[r2SCAN+rVV10] 4H-SiC(000-1) slab whose top C atoms each carry one H, after adsorbing 6.1 HCl per nm², in-plane supercell area: 0.98 nm2 (remark: a rebuilt layer, which a real surface needn't reach; from a provisional projection; on the hexagonally stacked one of this polytype's two terraces): bond-averaged Cl-Si ICOHP for added Cl atoms with Si coordination number 1 = -7.38 eV, avg. Cl-Si bond order from ICOBI, added Cl on 1 Si = 0.87
[HISS] regular Si-O bond near the interface of SiO2 on relaxed Si0.25Ge0.75(001), 2.1 Å into the amorphous SiO2 from interface 1, total charge 0, reaction: among the atoms of Si-O + H2, a step that breaks Si-O and H-H and forms Si-H and O-H (remark: one path at one site in one model; a more direct path may be much lower; not checked against measurements): ΔE_TS vs. neutral site + H2(g) = 3.24 eV
[hybrid DFT (HSE06)] near-interface C_Si centre for SiO2 on the polar faces of 4H-SiC, interface model 3, depth 1.7 Å in a-SiO2 from interface 1 with the Si face (0001) of 4H-SiC, site with 4 O neighbours (remark: one site in one model; one charge is only metastable; this method missed its lab check; includes rebonding): vertical transition level for charge -1 to 0 above the VBM of 4H-SiC = 0.74 eV, ionic relaxation energy in charge state 0 after a vertical transition from charge state -1 = 3.60 eV, ΔQ = (Σ m_i ΔR_i²)^½ between charge states 0 and -1 = 14.2 amu^½ Å
[rev-vdW-DF2] reaction Ni(CH2CHCH2)(Cp)* → Ni(CH2CHCH)(Cp)* + H* on Ni/Si-terminated NiSi(010) (axes b < a < c) (remark: this method puts whole depositions too far uphill; an adsorbate's ring lies on the surface, and has nearly left its metal): reaction energy for separately adsorbed reactants and products = -0.61 eV
[r2SCAN-D4/SMD//B3LYP-D4] aqueous-phase oxidation of GeH(GeH3)(SiH3)-SiH3 (a model cluster for SiGe) with H2O2 at the Ge-Si bond, 3 further explicit waters, etchant at 1 mol/L, a second alternative to the lowest path found, one-step oxidation (remark: this method missed its lab check; ωB97M-V's barriers for Ge and SiGe are far above those from measured etch rates): activation free energy at 25 °C (largest rise from the reactants or any earlier minimum) = 84.1 kJ/mol
[hybrid DFT (HSE06)] zinc-blende AlAs, point defect V_{Al}, total magnetic moment 2 μB for q = -1 and 1 μB for q = -2 (remark: the spin is unsure; such values missed their lab check): full width at half maximum of the emission band at 0 K for hole capture at charge -2 = 0.14 eV
[DFT (r2SCAN)] ZrSi2 (space group Cmcm), interstitial F, most stable site, F next to 1 Si and 1 Zr: F vibrational energy ħω (lowest of three modes, frozen host lattice) = 26 meV, second-lowest of the three local vibrational mode energies of F (host atoms fixed) = 43 meV, highest vibrational mode energy ħω of F (host atoms fixed) = 68 meV
[r2SCAN with half a core hole] a-InGaZnO4 at a low density of 4.75 g/cm³, O atom (neighbours Ga at 1.85 Å (which has 4 O), In at 2.02 Å (5 O), Zn at 2.07 Å (4 O)), pristine structure from quench run 7, 1 eV line broadening, absolute energy scale set by the measured peak of ZnO (remark: not checked against measurements; a learned potential made the glass): peak absorption cross section at the oxygen K edge (1st peak out of 2) = 1.26 Mb, X-ray absorption cross-section σ at the 2nd of 2 O K-edge peaks = 0.90 Mb
[DFT (r2SCAN)] La interstitial in a-HfO2, q = +3, midgap Fermi level, mean over the most stable site in each supercell (remark: not checked against measurements; a learned potential made the glass): dissolution energy relative to bulk La = -4.37 eV, insertion energy relative to an isolated La atom = -8.30 eV
[HSE06 ΔSCF on r2SCAN+rVV10 geometries] hydroxylated α-Al2O3(0001), with 5.1 terminal OH and 5.1 bridging OH per nm², surface O atom (bonded to H and Al, and to B of the adsorbate; accepting an H bond from O; 0.1 Å below the adsorbate-free surface's top heavy atom; one of 2 alike) beside reacted BCl3 (split into BCl2 (on O) and Cl (on Al)), coverage 0.73 per nm² (remark: its lab check passed, but had no case like this; other products may be lower): binding energy E_b of the oxygen 1s level with respect to the vacuum level of the surface without adsorbates (calibrated to one measured line) = 538.96 eV, ΔBE(O 1s) vs. the substrate peak = 2.47 eV
[r2SCAN+rVV10 on rescaled PBEsol geometries] cubic NiAl intermetallic (space group Pm-3m), adsorbed O* on the (110) facet, unreconstructed vicinal (5 4 -1) surface, steps along [1-11], terrace width 10.5 Å, one O atom per 9.9 Å of step length (remark: this method missed its lab check): step-edge binding energy E_b (most favourable terrace site to most favourable step site, positive for attraction to the step) = 0.29 eV, change in step energy per unit length on moving O from the terrace to the step = -29 meV/Å, log10 of the step-to-terrace site occupancy ratio (most stable site of each, dilute Boltzmann estimate at 25 °C) = 4.9, log10 of the step-to-terrace site occupancy ratio (most stable site of each, dilute Boltzmann estimate at 200 °C) = 3.1, log10 of the step-to-terrace site occupancy ratio (most stable site of each, dilute Boltzmann estimate at 400 °C) = 2.2
[RPBE at r2SCAN's lattice] zincite (ZnO), S_{O}-Cu_{Zn} pair, charge +2, C1 symmetry, local vibrational mode: the highest of 3 found about its light atoms, mainly a stretch of O-S (remark: its lab check passed, but had no case like this): ω_harm = 662 cm-1
[ωB97M-V/SMD//B3LYP-D4 with no outer waters] [Sn(C2H8N2)(C2H9N2)(OH)]²⁺ in aqueous solution, distorted seesaw, singlet, ligand bound by 3 amine N, protonated at amine N; ligand, in any protonation state: ethylenediamine: orbital energy of the HOMO = -8.745 eV, lowest virtual orbital energy ε_L (possibly a diffuse state) = 0.726 eV, continuum solvation free energy ΔG_solv = -769.5 kJ/mol, dipole moment about the center of mass = 7.78 D
[transition-state theory on rev-vdW-DF2 on r2SCAN+rVV10 geometries] one C atom on a free-standing trigonal-prismatic (1H) WSe2 monolayer with one missing Se in each face at the closest possible spacing (remark: not checked against measurements; bonds of the sheet break open; only between two bound sites, not for getting free; rough, by a factor of ten or more; no tunnelling): log_10[k(25 °C)/s⁻¹] for crossing the sheet-penetration barrier from the site where it lands = 7.2, log_10[k(400 °C)/s⁻¹] for crossing the sheet-penetration barrier from the site where it lands = 10.5
[rev-vdW-DF2] clean cobalt (0001) surface, ordered monolayer of the phosphonic acid C7H9O3P (R-PO(OH)2 → RPO3H* + ½ H2, R = benzyl), coverage 4.76 molecules nm⁻², 2 per surface cell (remark: this kind of calculation missed its lab check; such changes were mostly too negative): ΔWF upon coating = -1.54 eV
[one-shot HSE06 on r2SCAN+rVV10 orbitals and geometries] a free-standing (110) film of 6 cation layers cut from tetragonal (P42/nmc) ZrO2, indexed on a 3.6 × 3.6 × 5.2 Å cell, with 1 × (O added as a peroxide) on each face per 26 Å² cell (remark: not checked against measurements; the bare film is only metastable; it may have no barrier to the lower form; only metastable): ΔE_rxn for bare film + O2 → surface peroxide, per O added (negative if exothermic) = 0.041 eV, change in ionization potential relative to the bare film (from the bulk VBM, averaged over both surfaces) = -0.01 eV